We ran r2SCAN+rVV10 on the ligand transfer O* + CF4 → O-CF3* + F*, which hands F to a top Al atom (originally bonded to 3 O) on bare amorphous Al2O3 (1.11 nm² cell) (remark: one patch of a glass that a learned potential made) and found that its r(F-Al) at the TS, bond formed is 1.76 Å, its r(C-O) at the TS, bond formed is 2.24 Å, its r(C-F) at the TS, bond broken is 1.96 Å and its lower-bound estimate of the imaginary harmonic frequency at the transition state is 300 cm^-1.